Crystal	Case	Theory	Remark	Transition level above valence band of Al0.25Ga0.75N (-1/-2) [eV]	Transition level above valence band of Al0.25Ga0.75N (-2/-3) [eV]
V_N + 2H defect close to the Al₂O₃/Al₀.₂₅Ga₀.₇₅N(0001) interface	1.5 Å from the Al₂O₃/Ga-face Al₀.₂₅Ga₀.₇₅N(0001) interface (interface 1), on the Al₀.₂₅Ga₀.₇₅N side	HSE06	one site in one model; one charge is only metastable; this method missed its lab check	4.55	4.59